Simulation summary

formula & space group & functional & result \\
\hline
rhombohedral Ta$_2$Zr$_2$C$_3$ & No. 166 & DFT-r2SCAN & density 10.28 g/cm3; formation energy ΔE$_{cp}$ relative to the most competing phases 4 meV/atom; Fermi-level density of states 0.23 per eV per atom \\
tetragonal BiGa$_2$As & No. 122 & r²SCAN+rVV10 & magnetic moment 0.00 Bohr magnetons per atom \\